## Ca1 N2 Ti1 in Pmmn
hybrid DFT (HSE06) results
ΔE_f: -1.51 eV/atom

## Mg2 O3 Zn1 in Ama2, (010) face, 11.9 Å thick film
DFT (PBEsol) results
γ_surf: 0.83 J/m^2